DFT results

## Al<sub>5</sub>AuMoNb (Pmm2)
HSE06 results
formation energy: -0.4 eV/atom

## SnCuHf (P-62m)
PBEsol results
energy relative to the P63mc phase: 61.55 meV per atom

## Al<sub>2</sub>Cr<sub>4</sub>SiC (P-6m2), under 6 GPa
PBEsol+DMFT results
calculated energy band gap: 0.0 eV

## InCoHf<sub>2</sub> (P4/mmm), AFM stacking of FM (110) layers
PBEsol results
atomic volume: 18 Å³ per atom

## Al<sub>2</sub>Fe<sub>3</sub>Si (P-3m1)
TASK results
remark: doubtful
electronic density of states near the Fermi level (within about 0.2 eV): 0.766 states/eV per atom
spin polarization near E<sub>F</sub>: -66.96 %
highest spin moment of any atom: 1.030 μ_B

## FeLiNa<sub>2</sub>H<sub>6</sub> (Fm-3m)
PBEsol results
net spin moment: 0.1 μ_B/atom

## Sn<sub>4</sub>CuPt<sub>3</sub>Ba<sub>2</sub> (P-4m2), +4.5% axial strain along [001] at fixed cross-section
r²SCAN+SOC results
electronic density of states near the Fermi level (within about 0.2 eV): 0.500 states/eV per atom

## OsCl<sub>4</sub> (Cmmm), +2% (001) biaxial strain
PBE0 results
net spin moment: 0.0 μ_B/atom

## HfTi3Se8 (C2/m), at 0.5 GPa
PET-MAD-S 1.6 (machine-learned potential) results
atomic volume: 23 Å³ per atom

## C<sub>28</sub>H<sub>10</sub>F<sub>8</sub>Te<sub>4</sub> (P2<sub>1</sub>/c)
r²SCAN+D3(BJ)+SOC results
CBM effective mass: 3.03 mₑ

## C<sub>4</sub>H<sub>12</sub>Br<sub>4</sub>CuN<sub>2</sub> (C2/c), under 3 GPa
r²SCAN+D3(BJ) results
highest spin moment of any atom: 0.487 μ_B

## AmCl<sub>3</sub> (P6<sub>3</sub>/m)
HSE06 results
net spin moment: 1.5 μ_B/atom

## Ta4InC2As (P-6m2)
HSE06 results
electronic density of states near the Fermi level (within about 0.2 eV): 0.321 states/eV per atom
VRH shear modulus G: 118.1 GPa
aggregate Young's modulus Y (VRH): 297.8 GPa
C<sub>11</sub>: 339.7 GPa
C<sub>12</sub>: 91.43 GPa
C<sub>13</sub>: 171.9 GPa

## Zr2SOH2Br2 (Pm)
DD-r²SCANH results
calculated lowest direct band-gap energy E<sub>dir</sub>: 3.934 eV
median of the optical transition energies: 7.173 eV

## GaY<sub>3</sub>O<sub>6</sub> (Cmc2<sub>1</sub>), under 2.5 GPa
PBEsol results
onset of the high-absorption region (α ≥ 10/μm): 4.780 eV
power reflection coefficient at 589 nm: 13.09 %
refractive index at a wavelength of 589 nm: 2.134
extinction coefficient κ (λ = 589 nm): 0.000
refractive index at a wavelength of 193 nm: 2.615
extinction coefficient κ (λ = 193 nm): 0.735

## SrMnZnAs (P4/nmm)
HSE06 results
electronic density of states near the Fermi level (within about 0.2 eV): 0.394 states/eV per atom
spin polarization near E<sub>F</sub>: -33.86 %
highest spin moment of any atom: 4.413 μ_B

## Sc<sub>2</sub>MgTe<sub>4</sub> (R-3m)
r²SCAN+D3(BJ) results
CBM effective mass: 0.59 mₑ

## ordered Rb1.5K0.5ZnPb (Pm), -1.5% biaxial strain in the (001) plane
PBEsol results
remark: doubtful: the gap is so narrow that the bands may be inverted
direction-averaged hole mass m<sub>h</sub> (harmonic mean): 1.050 mₑ

## Zn<sub>3</sub>Hf<sub>5</sub> (P4/mmm)
rSCAN results
electronic density of states near the Fermi level (within about 0.2 eV): 0.584 states/eV per atom

## perovskite-type Mn<sub>4</sub>C, +1.2% strain applied along the [001] axis
PBEsol results
remark: doubtful
atomic volume: 10 Å³ per atom

## Pt<sub>9</sub>ScMg<sub>2</sub> (R-3m)
PBEsol results
electronic density of states near the Fermi level (within about 0.4 eV): 0.652 states/eV per atom

## Mn<sub>2</sub>GdSi<sub>2</sub> (I4/mmm), -0.8% (001) biaxial strain
PBEsol+DMFT results
maximum dynamically screened moment of a d shell in the paramagnetic state: 1.814 μ_B
instantaneous d-shell moment (maximum over sites): 2.539 μ_B

## Ga<sub>2</sub>Au<sub>2</sub>Sr (P4/nmm), under 1 GPa
HSEsol+SOC results
calculated energy band gap: 0.0 eV

## Ag6AsPO8 (R3), -1.5% biaxial strain in the (10-10) plane
evGW0@r²SCAN results
calculated lowest direct band-gap energy E<sub>dir</sub>: 2.005 eV